Calculated properties

Ge (germanium) (Fd-3m) (in compression along [111], other stresses relaxed) was studied in r2SCAN, where its true stress in compression at 20% strain equals 20.3 GPa.